W in place of Ga with additional F near the interface of amorphous SiO2 atop amorphous InGaZnO4 in model 2, 6.8 Å deep in a-InGaZnO4, measured from interface 1 by DFT-HSE06 (remark: one site in one model; includes a wider rearrangement of the stack; a lower state of another sort isn't counted; not checked against measurements) -> Eb(F) referenced to F interstitial 7.0 Å inside a-InGaZnO4, bound > 0, EF = EV of a-InGaZnO4 0.81 eV